Computed values

| Formula | Symmetry | Functional | Result |
|---|---|---|---|
| MgCdSn$_{2}$As$_{4}$ | No. 82 | GW (G₀W₀@r²SCAN) | calculated E$_{gap}$ 0.90 eV |
| Cu$_{3}$MnTe$_{2}$S$_{2}$ | No. 35 | DFT (r2SCAN) | Mn-site V$_{zz}$ 0.50 ×10²¹ V/m²; η$_{Q}$(Mn) 0.27; Mn quadrupolar coupling magnitude 4.00 MHz; position of the highest-frequency peak in the manganese NQR spectrum 1.18 MHz; Te-site V$_{zz}$ 5.45 ×10²¹ V/m²; η$_{Q}$(Te) 0.53 |